Calculated properties

Q: What does LDA give for Ga₄P₂SbAs (No. 8) (1/1 SL)?
A: The volume is 22.4 Å³/atom.

Task: estimate the MS-PBEl result for Fe2InS2 (I4/mmm).
Answer: volume 17.2 Å³/atom

Q: What does rSCAN give for MnCoN₂ (No. 115) (1/1 SL)?
A: The volume is 9.4 Å³/atom.

Q: What does EAM (force field) give for Ti2Cu3Ag3 (Pmm2) (1 + 1 superlattice)?
A: The volume is 15.7 Å³/atom.

Task: estimate the PET-MAD-S 1.6 (machine-learned potential) result for Au₂In₂Sb (No. 164).
Answer: volume 23.8 Å³/atom

Q: What does r²SCAN+D3(BJ) give for GeInBiSe (No. 156)?
A: The volume is 30.4 Å³/atom.

Q: What does r²SCAN give for AgAu (Pmma) (3 + 3 superlattice)?
A: The volume is 17.5 Å³/atom.

Q: What does r²SCAN give for Ta3Nb3Zn2 (R32) (1 + 1 superlattice)?
A: The volume is 17.0 Å³/atom.

Q: What does PBEsol give for Nb2V2PdIn (Cmmm) (1 + 1 superlattice)?
A: The volume is 16.0 Å³/atom.

Task: estimate the MACE-MPA-0 (machine-learned potential) result for YbPtPb₂ (No. 123).
Answer: volume 24.5 Å³/atom

Task: estimate the PBEsol result for LaRuGe (P4/nmm).
Answer: volume 21.4 Å³/atom

Q: What does r²SCAN give for AgAuIn₄ (No. 187) (1/1 SL)?
A: The volume is 22.9 Å³/atom.